Computed values

We ran r2SCAN on cleavage through a sheet of interstitial H in the (100) plane of Mo (Im-3m) (20.14 H per nm² or 2 per primitive cell of the plane, neutral cell, cut between atomic planes 1.58 Å apart, with H on the relaxed surface after cleaving) (remark: may depend on the slab's thickness; r2SCAN probably overstates the clean faces' magnetism) and found that its WF (of the face with H) is 4.79 eV. We ran rev-vdW-DF2 on the (011) facet of PtSi (Pnma, orthorhombic) (outer planes as cut: Si2/Si2/Pt2/Pt2 at depths of 0.0/1.0/1.9/2.2 Å, axes: 5.7 × 3.6 × 6.0 Å) (remark: not checked against measurements; the surface reconstructs far from this termination) and found that its WF is 4.43 eV. Measurements on PtSi (Pnma) find a work function of 5.4 eV (approximate mid-value of reported values).